Simulation summary

Mg2AlGa3O8 (space group R-3m)
functional: DFT (LDA)
remark: doubtful: it includes the strain energy of another functional's geometry
mixing enthalpy with respect to Fd-3m MgAl2O4 and Fd-3m MgGa2O4: 5.397 meV per atom